formula	space group	system	method	remark	result
Pb3SeOI2	Cm, monoclinic	-	SevenNet-0 (machine-learned potential)	-	lowest optical phonon at the zone centre (negative if imaginary) 16.43 cm⁻¹
LaCoAlGa	Cmc21, orthorhombic	-	PET-OMat-S (machine-learned potential)	-	bulk modulus 74 GPa
SbAlP2	P-4m2, tetragonal	pressure: 2 GPa	AM05	-	density of states within about 0.2 eV of the Fermi level 0.385 states/eV per atom; mean Fermi velocity 5.299 10⁵ m/s
La2Hf2O5Se2	I4/mmm, tetragonal	-	SevenNet-0 (machine-learned potential)	-	bulk modulus 91 GPa
AlNb2Mo	P4/mmm	-	HSE06	doubtful: it includes the strain energy of another functional's geometry	formation energy -0.23 eV per atom
Na2SeCl2Br4	I4/m, tetragonal	-	PBEsol	-	volume 27.0 Å³ per atom
LaAg5Se4	C2/m, monoclinic	-	r2SCAN	-	volume 24.6 Å³ per atom
WPtS3Se	P3m1, trigonal	-	r2SCAN+rVV10	-	elastic constant C33 35.44 GPa; elastic constant C44 17.38 GPa; Poisson's ratio (Hill average) 0.228